1. (11-20)-oriented 180° wall in Li0.909Na0.091NbO3 (R3c), the Y wall, one random arrangement of 220 sites: r2SCAN+rVV10 ⟨d(Li)⟩ in the domain interior 2.146 Å, ⟨d(Nb)⟩ in the domain interior 2.004 Å, ⟨d(Na)⟩ in the domain interior 2.280 Å, mean bond length dav of Li in the domain-wall layer 2.162 Å, mean bond length dav of Nb in the domain-wall layer 1.992 Å, mean bond length dav of Na in the domain-wall layer 2.315 Å